Simulation summary

When a Na atom occupying an Y lattice site (Na_Y) in yttrium aluminum garnet (Y3Al5O12) is calculated with DFT-HSE06, the distance from the Na atom to its nearest neighbour, O (charge 0) is 2.32 Å and the displacement of the Na atom from the lattice site (charge 0) is 0.11 Å.